DFT results

Q: What does DFT (r2SCAN) give for TiAu4 (Immm, no. 71)?
A: The mean interband ε2 from 800 to 2500 nm is 27.